DFT results

Q: What does DFT-r2SCAN give for W2Rh3Pt3 (space group Pm)?
A: The theoretical band gap is 0.00 eV.

Q: What does DFT-r2SCAN give for RaU2O7 (space group I41/amd)?
A: The theoretical band gap is 2.40 eV.

Q: What does r2SCAN+rVV10 give for Ca5Bi3O (space group I4/mcm)?
A: The theoretical band gap is 0.00 eV.

Task: estimate the DFT-r2SCAN result for K3TlF4 (space group Amm2).
Answer: theoretical band gap 4.02 eV

Q: What does DFT-HSE06 give for La2O2ICl (space group P4mm)?
A: The theoretical band gap is 4.86 eV.

Task: estimate the DFT-HSE06 result for CrV3S6 (space group P-1).
Answer: theoretical band gap 1.13 eV

Q: What does DFT-HSE06 give for CsNaIn2I4 (space group P2/m)?
A: The theoretical band gap is 2.51 eV.

Task: estimate the r2SCAN+rVV10 result for C8H7BrN4 (space group Pca2_1).
Answer: theoretical band gap 3.70 eV